Formula, Symmetry, Method, Static k value
ordered Ga0.2Al0.8N, "Imm2, orthorhombic", DFT (PBEsol), 8.9